Formula; Space group; Case; Method; Remark; Substitution energy [eV]
Li9Al4; P-1; Fe substituting for Al (site 2 of 2), 1 in 8; PBE; -; 1.80
SiGe; P1; point defect Sb_Ge (site 6 of 6), 1 in 24; PBEsol; doubtful: it includes the strain energy of another functional's geometry; 0.89
GeSi5N8; Pm; point defect C_N (site 1 of 8), 1 in 24; SevenNet-0+D3(BJ) (machine-learned potential); -; 3.70
cubic Laves phase NbCr2; -; point defect W_Cr, 1 in 16; PET-OMat-S (machine-learned potential); -; 0.32
Bi4S3Te3; -; point defect As_S (3-fold site) in a sheet, 1 in 6; LDA; doubtful: it includes the strain energy of another functional's geometry; 1.71
SnSiC2; P3m1; point defect Al_Si (site 1 of 3), 1 in 9; PBE; doubtful: it includes the strain energy of another functional's geometry; 0.61
ScGe2SbTe5; P3m1; point defect Al_Ge (site 1 of 2), 1 in 8; rVV10; -; 0.02
V2H; C2/m; Bi substituting for V, 1 in 24; r2SCAN+rVV10; -; 1.14
AlGaS2Te; Imm2; point defect Bi_Te (next to 2 Ga), 1 in 6; r2SCAN; -; 1.23
indium nitride; -; point defect Si_N, under -1.5% of biaxial strain in the (0001) plane, 1 in 18; SevenNet-l3i5 (machine-learned potential); -; 3.09
CsOs2O6; I41/amd; H substituting for O, 1 in 24; r2SCAN; doubtful; 2.34
GaAl5P3As3; P3m1; point defect Zn_Al (site 3 of 5), 1 in 20; PBEsol; -; 1.20
KCoO2; Cmme; Sn substituting for Co, 1 in 8; LDA; -; -0.85
SrZn2Sb2; P-3m1; point defect Cu_Zn, 1 in 12; PBE; -; 0.51
BaMg14Ga; Amm2; point defect Cd_Mg (site 1 of 7), 1 in 28; SevenNet-l3i5 (machine-learned potential); -; -0.20
cadmium metasilicate; R32; point defect Zn_Cd, 1 in 8; AM05; doubtful: it includes the strain energy of another functional's geometry; -1.13
CuPt-ordered InGaAs2; R3m; Si substituting for Ga, 1 in 7; r2SCAN; -; 1.62
GaBP2; P3m1; Zn substituting for Ga, 1 in 9; PBEsol+D3(BJ); doubtful: it includes the strain energy of another functional's geometry; 0.01
Cu2CdSnTe4; I-42m; Pd substituting for Cu, 1 in 8; SevenNet-l3i5 (machine-learned potential); -; -0.23
CaHgBi; F-43m; Mg substituting for Hg, 1 in 8; vdW-DF; doubtful: it includes the strain energy of another functional's geometry; -0.10
InGaPAs; Cm; S substituting for P (next to 3 Ga and 1 In), 1 in 8; r2SCAN; doubtful: it includes the strain energy of another functional's geometry; 0.25
TeS3; Im-3m; point defect Se_Te, 1 in 8; LDA; -; -0.21
Ga3AsSb2; I-4m2; point defect Sn_As, 1 in 5; PBE+D3; -; 0.89
NiPtAs4; P2_1/c; point defect Sn_As (next to 1 As, 2 Ni and 1 Pt), 1 in 16; PET-MAD-S 1.6 (machine-learned potential); -; 0.52